Calculated properties

Calculations on orthorhombic Ca2 Pt1 Si1 in Cmcm with r²SCAN yield a compression modulus of 69 GPa.

With r²SCAN, we obtain for CrTi23O48 in Cm an enthalpy of formation of -3.27 eV per atom.

Calculations on the (111) surface of Cd30SnSe21S11 in Cm with r2SCAN+rVV10 (remark: may be polar) yield a surface energy of 0.53 J/m2.

With r2SCAN+rVV10, we obtain for BaHf6N8 in P2/m an atomic volume of 14.0 Å³ per atom.

With r²SCAN, we obtain for tetragonal Ba4 Mo3 O10 in I4/mmm a max. atomic moment of 0.90 μ_B, a magnetic polarization J of 0.00 T and an abs((N_↑ − N_↓)/(N_↑ + N_↓)) at EF of 0.00 %.

Calculations on the monoclinic Ca3 Hf5 N10 Sc2 (100) surface in C2/m with r²SCAN yield a work function φ of 1.52 eV.

Calculations on Zr11PdAu3C10 in P-3 with r²SCAN yield a mass per unit volume of 8.56 g/cm³, a decomposition energy (negative if stable) of 47 meV/atom, an atomization energy per atom of 6.99 eV per atom and a density of states at the Fermi level of 0.35 per eV per atom.

With r²SCAN, we obtain for monoclinic Al1 La2 O6 Rh1 in P21/c a mass per unit volume of 7.15 g/cm³, a decomposition energy (negative if stable) of 17 meV/atom and an atomization energy per atom of 6.38 eV per atom.

Calculations on B33 ZrNi in Cmcm with r²SCAN yield a mass per unit volume of 7.53 g/cm³, a decomposition energy (negative if stable) of -69 meV/atom, an atomization energy per atom of 5.61 eV per atom and a density of states at the Fermi level of 0.49 per eV per atom. When it is measured, the cohesive energy is 5.88 eV per atom (B33 (CrB type)).

Calculations on trigonal Ga1 In1 N2 in P3m1 with r²SCAN yield an enthalpy of formation of -0.29 eV per atom.

With r²SCAN, we obtain for orthorhombic Ge1 Mo1 Sc1 in Pnma a mass per unit volume of 6.77 g/cm³, an atomization energy per atom of 5.12 eV per atom and a density of states at the Fermi level of 0.45 per eV per atom.

With HSE, we obtain for rhombohedral N4 Pb3 W1 in R3m an atomic volume of 21.5 Å³ per atom.

Calculations on hexagonal Al3 Cu2 Er1 in P6/mmm with a learned potential, on slabs that it relaxed and DFT didn't yield a Wulff-averaged surface energy from slabs optimized by a machine learning interatomic potential without DFT relaxation of 1.59 J/m2, a Wulff area fraction of the main facet family from slabs relaxed with a machine-learning potential but not with DFT of 31 %, an equilibrium morphology flatness from MLFF-optimised slabs without DFT re-optimisation of 1, an equilibrium morphology elongation (slabs optimised with an ML potential, not with DFT) of 1.15 and a Wulff shape sphericity (MLIP-relaxed slabs, no DFT relaxation) of 0.97.

Calculations on tetragonal F4 Sn1 Sr1 in P4/nmm with the RPA on parting layers (on PBEsol's orbitals, with r2SCAN+rVV10's spacing and relaxation) yield an ACFDT-RPA exfoliation energy E_exf of 11.3 meV Å⁻².

With r²SCAN, we obtain for monoclinic C1 N1 Ta1 W1 in Cm a compression modulus of 374 GPa.

With r²SCAN, we obtain for monoclinic C5 Cr7 in C2/m an enthalpy of formation of 0.06 eV per atom.

With r²SCAN, we obtain for cubic Pd13 Te3 in Fd-3m a compression modulus of 148 GPa.

With HSEsol, we obtain for rhombohedral C51 O1 in R3 a mass per unit volume of 3.60 g/cm³ and a decomposition energy (negative if stable) of 143 meV/atom.

With r²SCAN, we obtain for cubic P4 Sc3 Zr1 in Pm-3m an atomic volume of 18.6 Å³ per atom.

Calculations on tetragonal Ag1 La1 O1 Se1 in P4/nmm with evGW0 yield a computed bandgap energy of 2.50 eV.

With HSE, we obtain for tetragonal Al1 Mg2 N1 O2 in I4/mmm a computed bandgap energy of 5.59 eV.

With HSE, we obtain for monoclinic FeNbO4 (iron(III) niobate) in Cc a computed bandgap energy of 3.44 eV. Experiment gives FeNbO4 (phase not stated) a band gap of 2.05 eV (indirect, photoelectrolysis quantum efficiency).

Calculations on interstitial Ru in Ac2MgGeO6 in R32 with the study of a defect (r2SCAN, against HSE06's band edges) yield a defect formation energy E_f (EF at midgap, most favorable chemical potentials) of 5.72 eV and a mid-gap formation enthalpy ΔHf of the Ru interstitial (Δμ_Ru = 0 relative to the element) of 5.72 eV.

Calculations on monoclinic Pd4 Ti1 Zn3 in P21/m with r²SCAN yield an enthalpy of formation of -0.59 eV per atom.

With HSE, we obtain for monoclinic Cs2 Ge1 Si1 in C2/c a computed direct band gap of 2.06 eV and a computed SOC-corrected band gap of 2.04 eV.

Calculations on tetragonal Cs1 Cu1 K1 Li1 Te2 in P-4m2 with HSE06+D3 yield an enthalpy of formation of -0.97 eV per atom.

With GGA-PBEsol, we obtain for orthorhombic Nb3 O1 Sn1 Ti5 in C2221 an atomic volume of 15.9 Å³ per atom.

With r²SCAN, we obtain for hydrogen in an interstitial position in tetragonal Al1 In1 Pd2 in P4/mmm an interstitial hydrogen binding energy of -0.80 eV, a partial atomic volume of a single added H atom of 5.6 Å^3 and a change in total magnetic moment of the cell on adding one H atom of 0.00 μ_B.

With r2SCAN+rVV10, we obtain for monoclinic Mo2 O35 V2 W8 in C2 a magnetization M of 0.00 Bohr magnetons per atom.

With HSE06 (on a learned potential's structures, which DFT didn't relax again where its forces were small, with any size correction from that potential's own relaxations, and in HSE06's lattice), we obtain for triclinic Li1 N5 Sc2 Ti2 in P-1 a lowest barrier to long-range interstitial Cu migration with the HSE06 hybrid functional of 3.07 eV.

Calculations on the monoclinic Hf1 W7 (201) surface in C2/m with r²SCAN yield a surface energy of 3.21 J/m2.

Calculations on rhombohedral Ba(O2)2 (barium superoxide) in R-3m with r2SCAN+rVV10 yield a shear modulus of 18 GPa and a modulus of elasticity in tension of 49 GPa.